Computed values

crystal & symmetry & system & functional & remark & work function [eV] & experimental value \\
\hline
Nb3S4 & P63/m & (0001) surface, 8.4 Å film & LDA & - & 4.65 & - \\
ThCd$_2$(11$\bar{2}$0) surface & P6/mmm & d$_{slab}$ = 15.1 Å & r2SCAN & - & 3.95 & - \\
CsCl-type ScCu(1 1 0) surface & - & d$_{slab}$ = 9.2 Å & optB86b-vdW & - & 3.72 & - \\
Ta$_2$CSe(11$\bar{2}$0) surface & P$\bar{6}$m2 & d$_{slab}$ = 7.9 Å & PBE & - & 3.98 & - \\
Rb2Pd3Se4 & Fddd & (010) surface, 11.3 Å film & PBE & - & 4.12 & - \\
gold(1 1 1) surface & - & d$_{slab}$ = 7.0 Å & rSCAN & - & 5.30 & work function 5.33 eV (single crystal, (111) face, recommended from several methods) \\
LuAuSn & - & (110) film, about 7 Å thick, with Hg for the outermost Au & PBE & - & 4.24 & - \\
tungsten mononitride(10$\bar{1}$0) surface & P6$_3$mc & d$_{slab}$ = 7.5 Å & PBEsol & - & 4.42 & WN (phase not stated): work function 5 eV (capacitor top electrode material) \\
ZnSiPAs(11$\bar{2}$0) surface & R3m & d$_{slab}$ = 9.7 Å & PBE & - & 4.87 & - \\
rutile-type PdF2 & P42/mnm & (001) surface, 6.9 Å film & PBEsol & - & 5.46 & - \\
TiMo$_2$(0 1 0) surface & P2$_1$/m & d$_{slab}$ = 6.6 Å & PBE & - & 4.22 & - \\
PbSiGe$_2$(11$\bar{2}$0) surface & R3m & d$_{slab}$ = 8.3 Å & PBE & doubtful & 4.53 & - \\